{"compound": "HgBr4", "space_group": "I4/m", "method": "r2SCAN+D4", "calculated band gap [eV]": 0.00}
{"compound": "tetragonal GaRh2Fe5", "space_group": "#119", "method": "r²SCAN", "calculated band gap [eV]": 0.00}
{"compound": "PbF2", "space_group": "P-62m", "method": "HSE06", "calculated band gap [eV]": 4.48, "measured": "PbF2 (phase not stated): band gap 5.8 eV (300 K)"}
{"compound": "trigonal V2InRb3O8", "space_group": "#164", "method": "HSE06", "calculated band gap [eV]": 5.07}
{"compound": "K2NiF4-type rubidium tetrafluorozincate", "method": "HSEsol", "calculated band gap [eV]": 6.73}
{"compound": "trigonal ordered Hg0.5Cd0.5S", "space_group": "#156", "method": "HSE06", "calculated band gap [eV]": 1.18}
{"compound": "Na2CdSe2", "space_group": "Cmc21", "method": "DD-r2SCANH with spin-orbit coupling", "calculated band gap [eV]": 2.79}
{"compound": "monoclinic AuNaS4O14", "space_group": "#14", "method": "DD-r2SCANH with spin-orbit coupling", "calculated band gap [eV]": 6.11}
{"compound": "orthorhombic SnPd", "method": "PBEsol", "calculated band gap [eV]": 0.00, "measured": "band gap 0 eV (B31, a metal, no gap)"}
{"compound": "triclinic niobium(V) iodide (NbI5)", "space_group": "#2", "method": "HSE06", "calculated band gap [eV]": 1.30, "measured": "NbI5 (phase not stated): band gap 1.0 eV"}
{"compound": "rhombohedral AcTlSe2", "space_group": "#166", "method": "r2SCANh", "calculated band gap [eV]": 2.73}
{"compound": "monoclinic Co2TlSbO6", "space_group": "#12", "method": "HSE06", "calculated band gap [eV]": 3.69}